Crystal; Symmetry; System; Functional; net spin moment [μB/atom]
monoclinic K4 Ni2 O6 V1; C2/m; -; r2SCAN; 0.1
tetragonal Fe2 Mn1 Ni3; P4/mmm; -; LDA; 0.9
V2WMoTe8; P-6m2; -; LDA; 0.1
FePtNi; Imm2; on the lattice of FeCoNi; BLYP; 1.2
rhombohedral Cr4 Mg1 Se8; R3m; -; PBE; 0.8
AuMn2CoO4; Pmmm; -; LDA (VWN); 1.1
hexagonal iron ditelluride (FeTe₂); P6₃/mmc; -; SCAN; 0.7
NiCoIn; P3m1; -; LAK; 0.7
trigonal Cr1 N2 Ti1; P-3m1; +1% biaxial strain in the (0001) plane; PBE; 0.6
cubic Co3 Fe5; Im-3m; -; PBEsol; 2.3
monoclinic Fe3 Mn1; P2/m; -; PBEsol; 1.8
Mn2Co2N; Cmmm; +0.5% uniaxial strain along [100]; PBE; 1.4
orthorhombic Ag2 Cr1 F7 Mn1; Imma; -; PBE+U; 0.7
tetragonal Fe1 Ni6 Pt1; P4/mmm; -; PBEsol; 0.9
orthorhombic manganese monoselenide (MnSe); Cmc2₁; -1% uniaxial strain along [010]; PBEsol; 0.0
cubic Co1 Fe1 Ni2; Fm-3m; -; r2SCAN; 1.6